First-principles data

crystal	space group	system	functional	remark	result
Y2SbNbO8	C2	-	SevenNet-0 (machine-learned potential)	-	atomic volume 12.7 Å^3/atom
L10 CuAu(110) surface	-	6.2 Å film	DFT-PBE	-	specific surface energy 1.11 J/m^2
Ga3AlN4	P3m1	O substituting for N (site 3 of 4), 1 in 16	DFT-PBEsol	doubtful	substitution energy -0.56 eV
AlGa2P3(11-20) surface	P3m1	5.7 Å film	DFT (LDA)	-	ionization energy 5.66 eV